At the DFT (PBEsol) level, a random distribution of S on the C sublattice of tantalum carbide TaC (space group Fm3̄m) (2.9 defects per 100 lattice sites, i.e. 6% of the C sublattice) shows a minimum interatomic distance r_min for S-S pairs of 2.88 angstrom, a minimum S–C nearest-neighbor distance of 3.01 angstrom, a minimum S–Ta nearest-neighbor distance of 2.35 angstrom, a minimum interatomic distance r_min for C-C pairs of 3.00 angstrom, a minimum C–Ta nearest-neighbor distance of 2.03 angstrom and a minimum interatomic distance r_min for Ta-Ta pairs of 2.82 angstrom.
At the DFT (PBEsol) level, randomly placed S atoms on N sites in HfN (space group Fm-3m) (2.9 per 100 lattice sites, or 6% of the N sites) shows a minimum interatomic distance r_min for S-S pairs of 3.01 angstrom, a minimum S–N nearest-neighbor distance of 3.09 angstrom, a minimum S–Hf nearest-neighbor distance of 2.36 angstrom, a minimum interatomic distance r_min for N-N pairs of 3.05 angstrom, a minimum N–Hf nearest-neighbor distance of 2.11 angstrom and a minimum interatomic distance r_min for Hf-Hf pairs of 2.91 angstrom.
According to DFT (PBEsol), a random distribution of S on the N sublattice of tantalum nitride Ta₂N (space group P3̄m1) (12.1 defects per 100 lattice sites, i.e. 36% of the N sublattice) has a minimum interatomic distance r_min for S-S pairs of 2.81 angstrom, a minimum S–N nearest-neighbor distance of 3.07 angstrom, a minimum S–Ta nearest-neighbor distance of 2.32 angstrom, a minimum interatomic distance r_min for N-N pairs of 3.05 angstrom, a minimum N–Ta nearest-neighbor distance of 2.13 angstrom and a minimum interatomic distance r_min for Ta-Ta pairs of 2.60 angstrom.